Simulation summary

As1 Ga1 In2 Sb2 in Imm2, #44, (010) biaxial strain, ε = +3.6% | PET-OMat-S (machine-learned potential) | energy relative to the unstrained structure: 20.73 meV per atom | half-trace of the in-plane stress tensor (compression negative): 2.767 GPa
cubic indium phosphide in F-43m, #216, +1% uniaxial deformation along [111] | PET-MAD-S 1.6+D3(BJ) (machine-learned potential) | energy relative to the unstrained structure: 0.852 meV per atom | uniaxial normal stress (compression negative): 1.047 GPa
WMoSi4 in P2, -3% biaxial strain in the (001) plane | PET-OMat-S (machine-learned potential) | energy relative to the unstrained structure: 29.85 meV per atom | half-trace of the in-plane stress tensor (compression negative): -12.69 GPa
TiNiCo2Si2 in P21/c, +2.4% shear strain between [100] and [010] | PET-OMat-S (machine-learned potential) | energy relative to the unstrained structure: 1.915 meV per atom | shearing stress (τ): 2.115 GPa
InTe (indium monotelluride) in Fm-3m, #225, -2% uniaxial deformation along [001] | PET-OMat-S (machine-learned potential) | energy relative to the unstrained structure: 2.128 meV per atom | uniaxial normal stress (compression negative): -1.159 GPa
Ir1 O4 W1 in Pmmm, #47, [100] axis strained by +1%, remaining dimensions unchanged | MACE-MPA-0 (machine-learned potential) (remark: doubtful: it relaxed to a cell whose proportions differ from the given one's by over 8%) | energy relative to the unstrained structure: 1.506 meV per atom | uniaxial normal stress (compression negative): 4.076 GPa
TlBiSe2 (thallium bismuth selenide) in R-3m, #166, (0001) biaxial strain, ε = -2.4% | PET-OMAD-S (machine-learned potential) | energy relative to the unstrained structure: 5.483 meV per atom | half-trace of the in-plane stress tensor (compression negative): -1.217 GPa
CsCl-type ruthenium aluminide, [001] axis strained by +2.4%, remaining dimensions unchanged | SevenNet-l3i5 (machine-learned potential) | energy relative to the unstrained structure: 7.413 meV per atom | uniaxial normal stress (compression negative): 7.031 GPa
In1 K1 O1 Se1 in Pmm2, #25, -1.2% uniaxial deformation along [100] | MACE-MPA-0 (machine-learned potential) | energy relative to the unstrained structure: 0.712 meV per atom | uniaxial normal stress (compression negative): -0.716 GPa
β-GaAlO3, (010) biaxial strain, ε = +3.6% | r2SCAN+D3(BJ)-ATM | energy relative to the unstrained structure: 31.44 meV per atom | half-trace of the in-plane stress tensor (compression negative): 13.39 GPa
TiO2 (titanium dioxide) in Fd-3m, #227, (001) biaxial strain, ε = +2.25% | GFN1-xTB (tight binding) | energy relative to the unstrained structure: 3.740 meV per atom | half-trace of the in-plane stress tensor (compression negative): 1.256 GPa
Cu1 Ni1 in C2/m, #12, -1.2% uniaxial deformation along [010] | CHGNet 0.3.0 (machine-learned potential) | energy relative to the unstrained structure: 0.834 meV per atom | uniaxial normal stress (compression negative): -2.006 GPa